Computed values

* monoclinic KAgTeS3 (P21/c, no. 14): HSE06 hybrid DFT calculated lowest direct bandgap 2.73 eV
* LiSiB (P63mc): HSE06 hybrid DFT calculated lowest direct bandgap 2.03 eV
* calcite-type AlBO3 (R-3c): HSE06 hybrid DFT calculated lowest direct bandgap 8.07 eV
* tetragonal TlGaSe2 (P-4m2, no. 115): HSE06 hybrid DFT calculated lowest direct bandgap 0.72 eV
* rhombohedral SrTa2O6 (R32, no. 155): HSE06 hybrid DFT calculated lowest direct bandgap 3.63 eV, crystal density 7.39 g/cm3, ΔE vs. competing phases 64 meV/atom; vs lab value: SrTa2O6 (orthorhombic, Pnma): band gap 4.4 eV
* monoclinic B7C2N7 (Cm, no. 8): HSE06 hybrid DFT calculated lowest direct bandgap 2.69 eV
* rhombohedral Rb6ZnAs2Te (R-3m, no. 166): HSE06 hybrid DFT calculated lowest direct bandgap 1.61 eV, calculated E_g^SOC 1.42 eV
* Hf2Ni2InSb (I-42d): HSE06 hybrid DFT calculated lowest direct bandgap 0.45 eV, calculated E_g^SOC 0.38 eV
* tetragonal ZnBeSnSiN4 (I-4, no. 82): HSE06 hybrid DFT calculated lowest direct bandgap 3.53 eV, calculated E_g^SOC 3.52 eV
* orthorhombic LiHf3NiPd2AlSn2 (Imm2, no. 44): r2SCANh calculated lowest direct bandgap 1.00 eV, calculated E_g^SOC 0.87 eV, crystal density 9.89 g/cm3, ΔE vs. competing phases 15 meV/atom
* hafnon (HfSiO4): HSE06 hybrid DFT calculated lowest direct bandgap 7.68 eV, calculated E_g^SOC 7.28 eV; vs lab value: HfSiO4 (amorphous): band gap 6.0 eV
* monoclinic Bi2O3 (C2, no. 5): HSE06 hybrid DFT calculated lowest direct bandgap 3.75 eV, crystal density 8.19 g/cm3, ΔE vs. competing phases 35 meV/atom; vs lab value: Bi2O3 (α (bismite), P21/c): density 9.371 g/cm³ (298 K, X-ray density); Bi2O3 (β, tetragonal, P-421c): band gap 2.58 eV
* beta-B2O3 (Cmc21): HSEsol calculated lowest direct bandgap 10.88 eV, crystal density 3.16 g/cm3, ΔE vs. competing phases -1827 meV/atom; vs lab value: density 3.11 g/cm³ (B2O3-II)
* Pb5O8 (R-3m): HSE06 hybrid DFT calculated lowest direct bandgap 3.07 eV, calculated E_g^SOC 2.70 eV, crystal density 7.49 g/cm3, ΔE vs. competing phases 56 meV/atom; vs lab value: Pb5O8 (phase not stated): density 9.514 g/cm³ (tetragonal)
* Li5CuS3 (C2/c): HSE06 hybrid DFT calculated lowest direct bandgap 3.48 eV, crystal density 2.40 g/cm3, ΔE vs. competing phases 5 meV/atom
* monoclinic RbKAl2Ta2O6F6 (Cm, no. 8): HSE06 hybrid DFT calculated lowest direct bandgap 6.49 eV